Simulation summary

thermal ALD of NiSi on Ni/Si-terminated NiSi(010) (axes b < a < c) from Ni(tmeda)Cl2, then SiCl4, then H2 (doses: 10 Pa for 2 s then 100 Pa for 10 s then 100 Pa for 10 s, with 5 s purges, tmeda: tetramethylethylenediamine) was studied in a mean-field microkinetic model on r2SCAN+rVV10//rev-vdW-DF2 (worse than guessing on published processes) (remark: this model missed its lab check; growth from the precursor alone may be false; the model has no sink for the precursor's carbon, so any that stays limits growth; the precursor may be bound too weakly, as this method favours another spin; saturation is unsure, as dense layers rebuild the surface; self-limited growth, off the film's composition), where its net Ni atom uptake per ALD cycle at 300 °C equals 0.30 atoms/nm², its net Si atom uptake per ALD cycle at 300 °C equals 0.10 atoms/nm², its net Ni atom uptake per ALD cycle at 400 °C equals 1.0 atoms/nm² and its net Si atom uptake per ALD cycle at 400 °C equals 0.34 atoms/nm². thermal atomic layer deposition of Ni on Ni(111) using Ni(CO)4, O2 and H2, pulsed in that order (doses: 10 Pa for 2 s then 100 Pa for 10 s then 100 Pa for 10 s, with 5 s purges) was studied in a mean-field microkinetic model on rev-vdW-DF2 (worse than guessing on published processes) (remark: this model missed its lab check; may miss an oxide, with no Hubbard U; the model has no sink for the precursor's carbon, so any that stays limits growth; saturation is unsure, as dense layers rebuild the surface; unlimited, CVD-like growth from an endless supply of gas, with solid C favoured), where its net Ni atom uptake per ALD cycle at 300 °C equals 120000 atoms/nm² and its net Ni atom uptake per ALD cycle at 400 °C equals 160000 atoms/nm². thermal ALD of NiAl on Al/Ni-terminated NiAl(110) from Ni(CO)4, then AlH3(N(CH3)3) (doses: 10 Pa for 2 s then 100 Pa for 10 s, with 5 s purges) was studied in a mean-field microkinetic model on rev-vdW-DF2 (worse than guessing on published processes) (remark: this model missed its lab check; growth from the precursor alone may be false; the model has no sink for the precursor's carbon, so any that stays limits growth; unlimited, CVD-like growth from an endless supply of gas, off the film's composition, with solid C favoured; the co-reactant alone keeps depositing its own metal), where its net Ni atom uptake per ALD cycle at 200 °C equals 6800 atoms/nm², its net Al atom uptake per ALD cycle at 300 °C equals 1.2e+07 atoms/nm² and its net Ni atom uptake per ALD cycle at 300 °C equals 170000 atoms/nm².